According to r²SCAN, CaY2Ga2 [P4/mbm] has an absorptive part of the interband relative permittivity at 3 eV of 6.5 and an absorptive part of the interband relative permittivity at 5 eV of 7.2.
According to r²SCAN, La5Pt4Au [Immm] has a mean atoms-in-molecules (AIM) basin volume for La of 22.1 Å³, a mean atoms-in-molecules (AIM) basin volume for Pt of 33.0 Å³ and a mean atoms-in-molecules (AIM) basin volume for Au of 33.9 Å³.
At the r²SCAN level, ZnTiO3 [R-3c] shows a shortest Zn–O distance of 1.93 angstrom and a shortest Ti–O distance of 1.96 angstrom.
According to r²SCAN, W2Rh9Pt [P4/mmm] has a D(E_F) with spin-orbit interaction of 0.80 per eV per atom and a cohesion energy calculated with SO coupling of 5.83 eV per atom.
At the r2SCAN+rVV10 level, CuInPoSe [I2_12_12_1] shows a per-atom electron population of the occupied Cu(3d) states of 9.8, a barycentre of the filled part of the Cu 3d band referenced to the Fermi energy of -2.19 eV, a per-atom electron population of the occupied In(5s) states of 1.2, a barycentre of the filled part of the In 5s band referenced to the Fermi energy of -6.15 eV, a per-atom electron population of the occupied In(5p) states of 1.6 and a per-atom electron population of the occupied Po(6p) states of 4.4.
At the r²SCAN level, Ca2In3Sn3 [Pmmm] (remark: metallic, and in good metals electrons carry most of the heat) shows a ratio of bulk modulus to shear modulus of 3.03, a speed of sound (longitudinal) of 3.27 km s⁻¹, a transverse sound velocity of 1.57 km s⁻¹, a v_m of 1.76 km s⁻¹, a Debye temperature T_D of 176 K and an amorphous limit of the lattice thermal conductivity of 0.40 W/(m·K).
At the r²SCAN level, V2RhPd [P4/mmm] shows a spectral width of the hyperbolic regime of 0.00 eV and an absorptive part ε_2 of the interband dielectric function averaged from 800 to 2500 nm of 41.
At the r2SCAN+rVV10 level, Ba2Pt4BiSb3 [P-4m2] shows a Bader partial charge averaged over Ba sites of 1.30 e, a Bader partial charge averaged over Pt sites of -0.98 e, a Bader partial charge averaged over Bi sites of 0.40 e and a Bader partial charge averaged over Sb sites of 0.30 e.
According to r²SCAN, MnPt6Zn5 [Cmmm] has an elastic constant C11 of 273 GPa, an elastic constant C12 of 151 GPa, an elastic constant C13 of 166 GPa, an elastic constant C22 of 271 GPa, an elastic constant C23 of 166 GPa and an elastic constant C33 of 232 GPa.
According to r²SCAN, Y3Ru2Ir [P4/mmm] has an unscreened plasma energy of the conduction electrons of 6.09 eV, a lowest principal unscreened plasma frequency of 5.95 eV, a lowest plasmon frequency of 11.59 eV, a plasmonic quality factor −ε_1/ε_2 at 633 nm of 0.27, a solar-weighted absorptance of an optically thick sample of 39 % and a luminous transmittance of a 10 nm thick film of 40 %.
According to r²SCAN, Tl2NpF6 [Cmcm] has a total magnetic moment per atom of 0.00 μB/atom.
According to HSE06, FeGe2F6 [C2/c] has a calculated minimum direct band gap of 1.94 eV.
At the r²SCAN level, Zr2InS [R3m] shows a lightness in the CIE L*a*b* color space of 79, an a* value of 0.00, a b* of 2 and a chroma C* of 2.
According to r2SCAN shifted to the HSE06 gap, Cu3P11 [Cm] has a calculated absorption threshold measured from the band-gap energy of 0.50 eV, a photon energy hν at the 10 per micron onset of direct absorption of 2.36 eV, a 589 nm absorption coefficient due to k-conserving transitions of 3.1 per μm and a η_max of an ideal 0.5 μm thick solar cell (direct transitions only) of 17.2 %.
According to r²SCAN, La2MgCoAl [P4/mmm] has a resistivity × MFP, worst axis of 19.4 ×10⁻¹⁶ Ω m² and a spin polarization of the current of 2 %.
According to r2SCAN shifted to the HSE06 gap, Na6OSe2 [P-3m1] has a calculated absorption threshold measured from the band-gap energy of 0.05 eV, a photon energy hν at the 10 per micron onset of direct absorption of 3.62 eV, a 589 nm absorption coefficient due to k-conserving transitions of 0.00 per μm and a η_max of an ideal 0.5 μm thick solar cell (direct transitions only) of 10.7 %.
According to r2SCAN+rVV10, Pt2Te3S [C2/m] has a ΔH_f of -0.36 eV per atom.
According to r²SCAN, YSc2Al6 [P6/mmm] has a nearest-neighbour spacing d(Al–Al) of 2.54 angstrom, a shortest Sc–Al distance of 3.06 angstrom and a shortest Y–Al distance of 3.09 angstrom.
At the r²SCAN level, Ta4C2PS [P-6m2] shows an abs(C_Q) for S of 7.27 MHz and a max. NQR freq. (S) of 3.63 MHz.
At the r²SCAN level, CrNi9Al2 [P4/mmm] shows a V/N of 10.9 Å³/atom.
According to r2SCAN+rVV10, CsCaErCl6 [P312] has an electron DOS effective mass of 6.9 m_e, an effective density of states in the conduction band at 300 K of 4.5e+20 cm^-3, a gap to the next-higher conduction band of 0.00 eV, a m_h of 8.1 m_e, a hole density-of-states effective mass of 15 m_e and an effective density of states at the valence band edge at 300 K of 1.5e+21 cm^-3.
At the r²SCAN level, RbGd2F7 [Cmmm] shows a pressure derivative of the band gap of 29.1 meV/GPa, a calculated band gap volume deformation potential of -1.56 eV, a calculated derivative of the smallest direct gap with respect to ln V of -1.59 eV, a log-log slope of magnetic moment versus volume of 0.01 and a bulk modulus of 53.7 GPa.
At the r²SCAN level, BaAuGa11 [C2/m] shows a resistivity × MFP, worst axis of 16.0 ×10⁻¹⁶ Ω m².
According to r²SCAN, Ti3Zn7 [C2/m] has an elastic constant C44 of 79.8 GPa, an elastic constant C55 of 37.1 GPa, an elastic constant C66 of 66.9 GPa, an elastic constant C15 of 10.6 GPa, an elastic constant C25 of 15.1 GPa and an elastic constant C35 of -33.9 GPa.